With r²SCAN, we obtain for an Ag(Cu) center in wurtzite-stannite copper zinc silicon selenide (1 in 8) a lattice constant a of 7.754 Å, a lattice constant b of 6.829 Å, a lattice constant c of 6.494 Å, a mean distance from the doped site to its 4 nearest neighbours of 2.593 Å and a change in volume per atom of 1.711 %.

Calculations on a Cr(Mn) center (site 1 of 3) in MnGa (R-3m) (1 in 13) with r²SCAN (remark: doubtful) yield a lattice constant a of 12.80 Å, a lattice constant c of 7.925 Å, a mean distance from the doped site to its 12 nearest neighbours of 2.604 Å and a change in volume per atom of 1.236 %.

Calculations on a Zr(Ga) center in chromium gallium carbide MAX phase (1 in 8) with GGA-PBEsol yield a lattice constant a of 2.834 Å, a lattice constant c of 12.57 Å, a mean distance from the doped site to its 12 nearest neighbours of 2.784 Å and a change in volume per atom of 1.758 %.

With r²SCAN, we obtain for LaPdSi (Fdd2) a lattice constant a of 6.042 Å, a lattice constant b of 6.045 Å, a lattice constant c of 14.72 Å, a density of 6.756 g/cm³, a mean distance to the nearest neighbour of 2.710 Å and a mean distance from Pd to its 3 nearest neighbours of 2.460 Å.